CsRbI2O6 (Pm) was studied in MACE-MPA-0+D3(BJ) (machine-learned potential), where its lowest zone-centre optic mode frequency (negative when imaginary) equals 36.07 cm^-1.

Within DFT (r2SCAN), ordered CuInSe1.75S0.25 (No. 44) (-3.6% uniaxial strain along [010], other dimensions held) is found to have a strain energy Es of 11.21 meV atom⁻¹ and a uniaxial stress σ (positive in tension) of -4.048 GPa.

HISTi (No. 160) was studied in SevenNet-l3i5+D3(BJ) (machine-learned potential), where its VRH shear modulus G equals 30.02 GPa, its Young's modulus (Voigt–Reuss–Hill average) equals 78.92 GPa, its c11 equals 205.2 GPa, its c12 equals 99.62 GPa, its c13 equals 20.72 GPa and its c33 equals 70.75 GPa.

Within DFT (r2SCAN), ordered CsRbTe0.5Se0.5 (No. 11) is found to have a formation energy from the elements of -1.24 eV per atom.

Within DFT (r2SCAN), Co4FeMn (No. 191) is found to have an average volume per atom of 11.6 Å³ per atom.

Within BEEF-vdW, ordered Sr0.75Ca0.25Ag2 (No. 5) (at 0.5 GPa) is found to have an electronic density of states near the Fermi level (within about 0.4 eV) of 0.394 states/eV per atom.

Sr2MgTe3 (P-3m1) was studied in WC, where its K0 equals 42 GPa.

Pb2CdSnSe4 (Cmmm) was studied in rSCAN (remark: doubtful: it includes the strain energy of another functional's geometry), where its formation energy from the elements equals -0.56 eV per atom.